Calculated properties

| Compound | Space group | Functional | Worst-axis ρ<sub>0λ</sub> [×10⁻¹⁶ Ω m²] |
|---|---|---|---|
| La<sub>6</sub>CuZn<sub>5</sub> | Immm, no. 71 | r2SCAN | 18.9 |